Computed values

r2SCAN molecular dynamics gives the recoil ejection of AlF(OH) from the surface of a-Al2O3 with OH (reconstructed) + 0.9 HF nm⁻² (single trajectory, recoil energy 16.22 eV, whole AlF(OH) group kicked along the outward surface normal, 2 Al–O bonds to the surface, group's Al atom 2.05 Å below the topmost atom, 1.11 nm² cell, 0 K) (remark: a learned potential made the glass) a largest force drawing AlF(OH) back toward the surface of 4.62 eV/Å, a Δz of AlF(OH) at F_max of 1.05 Å, an AlF(OH) exit angle relative to the normal as it clears the surface of 34 °, a lateral kinetic energy of AlF(OH) as it clears the surface of 0.99 eV, an internal (rotational + vibrational) kinetic energy of the ejected AlF(OH) as it comes clear of 0.47 eV and an E_kin of the slab at the instant the ejected AlF(OH) clears the surface of 1.41 eV.